With r²SCAN, for the best-conducting or the mean polarisation, we obtain for IrMg2Li [Fm-3m, #225] (remark: above a zero of ε1 at 0.93 eV that is too damped to count) a lowest plasmon energy (best-conducting or mean polarization) of 5.84 eV.
Calculations on GaFe3Te2 [P63/mmc, #194] with r²SCAN+rVV10, from the Fermi surface yield an average Drude plasma frequency of 3.09 eV.
Calculations on Cs2KCuO2 [P42/mnm] with r2SCAN meta-GGA yield a r2SCAN electronic dielectric constant of 3.57.
Calculations on RbBaLaTi3O9 [Pmn21] with HSE06 hybrid DFT yield a calculated band gap E_g of 3.28 eV.
With r²SCAN+rVV10, we obtain for CuCoSc2 [P4/mmm, #123] a ΔH_f of -0.29 eV atom⁻¹.
With r²SCAN+rVV10, from the Fermi surface, we obtain for TlY2 [P63/mmc, #194] an average Drude plasma frequency of 2.43 eV.
With r2SCAN meta-GGA, we obtain for AgCuSr [Imm2, #44] a mean atomic volume of 23.1 A^3/atom.
Calculations on IrRhLu2 [P4/mmm, #123] with r2SCAN meta-GGA yield a ΔH_f of -1.02 eV atom⁻¹.
Calculations on VCuLi2S4 [P-42m, #111] with r2SCAN meta-GGA yield a pressure coefficient of the highest zone-center phonon frequency of 11.67 cm⁻¹ per GPa, a Gruneisen parameter of the highest-frequency Gamma-point phonon of 0.41, a pressure coefficient of the highest-frequency Raman mode of 11.67 cm⁻¹ per GPa, a smallest zone-centre mode Grüneisen parameter γ_i (ω > 50 cm⁻¹) of -1.48, a bulk modulus from hydrostatic compression of 18 GPa and a maximum phonon frequency ω_max at the Gamma point (no NAC) of 502 cm^-1.
Calculations on KSnF3 [R3c] with r2SCAN meta-GGA yield a calculated band gap E_g of 4.44 eV.
With r2SCAN meta-GGA, we obtain for BaTeO3 [Pna21] a maximum eigenvalue of the hole effective-mass tensor of 2.71 mₑ, a splitting between the top two valence bands at the VBM of 0.50 eV, a minimum energy separation to the next conduction band for states near the CBM of 0.02 eV, a smallest energy separation to the next band among states near the valence band maximum of 0.35 eV, a splitting between the spin-up and spin-down conduction band minima of 0.00 eV and a splitting between the spin-up and spin-down valence band maxima of 0.00 eV.
With r2SCAN meta-GGA, we obtain for ZnCdNa2F6 [R3, #146] a mean atomic volume of 13.1 A^3/atom.
Calculations on InLu3 [P63/mmc, #194] with r2SCAN meta-GGA (remark: the magnetic order is undecided) yield a largest local moment of 0.15 Bohr magnetons, a μ_0M of 0.00 T, a spin polarization ratio at the Fermi energy (absolute value) of 0.0 % and an E(lowest non-FM order) − E(FM) of -2 meV per magnetic atom.
Calculations on RhGa3 [Cmcm] with r²SCAN+D4 yield a net transport spin polarization along the majority-spin direction of 0.0 %, a √⟨v_F²⟩ of 6.18 10⁵ m/s, an ω_p,min over all directions of 4.16 eV, an ω_p,max of 4.68 eV, a resistivity–mean free path product of 17.0 10⁻¹⁶ Ω m² and a resistivity–mean free path product along the most favorable axis of 16.3 10⁻¹⁶ Ω m².
Calculations on CaCo2Si2 [I4/mmm] (wavelength: 633, thickness: 10) with PBEsol, from the optical spectrum yield a Drude plasma energy ħω_p of 4.08 eV.
With r2SCAN meta-GGA, we obtain for PdHf [Cmcm, #63] a mass density of 12.80 g/cm^3, a decomposition energy (negative if stable) of -8 meV atom⁻¹, a cohesive energy per atom of 5.92 eV atom⁻¹ and a density of states at the Fermi energy of 0.57 per eV per atom.
With r²SCAN+D4, we obtain for NbSCl3 [P2/c, #13] a magnetization M of 0.00 Bohr magnetons per atom.
With r²SCAN+rVV10, we obtain for MoTl3H5TeO9 [P1, #1] a pressure coefficient of the mean refractive index of 49.46 10⁻³ per GPa, a largest stress-optical coefficient of 28.69 per TPa, a maximum acousto-optic figure of merit M_2 for longitudinal waves of 111.3 10⁻¹⁵ s³/kg and a max. Brillouin FOM (n⁷p²/ρv) of 834.6 10⁻⁹ m² s/kg.
With r2SCAN meta-GGA, we obtain for PdPb2CaO6 [Cmmm, #65] a T_vis (daylight, 200 nm thick film) of 4 %.
Calculations on Ge11Si3 [R3, #146] with r²SCAN+rVV10 yield a magnetization M of 0.00 Bohr magnetons per atom.
Calculations on Rh30Sc6Ge19 [P-6, #174] (nonmagnetic calculation) with r2SCAN meta-GGA yield a mass density of 9.35 g/cm^3, a cohesive energy per atom of 5.47 eV atom⁻¹ and a density of states at the Fermi energy of 0.357 per eV per atom.
Calculations on Sr3Au2 [R-3] with DFT (PBEsol) yield a mass density of 6.83 g/cm^3 and a density of states at the Fermi energy of 0.56 per eV per atom.
Calculations on orthorhombic Pb3O4 with r²SCAN+rVV10 yield a mass density of 8.99 g/cm^3, a decomposition energy (negative if stable) of -12 meV atom⁻¹ and a cohesive energy per atom of 4.16 eV atom⁻¹. Experimentally, Pb3O4 (minium, P42/mbc) has a density of 8.92 g/cm³. Experimentally, Pb3O4 (tetragonal, P42/mbc) has a cohesive energy of 3.3927 eV per atom (0 K).
Calculations on Hf3Ba5Sb2O15 [C2/m, #12] with r²SCAN with independent particles and HSE06's gap, at 589 nm yield a birefringence Δn at 589 nm for a photon energy below the direct gap of 0.035 and a sub-direct-gap refractive index n(589 nm) of 2.13.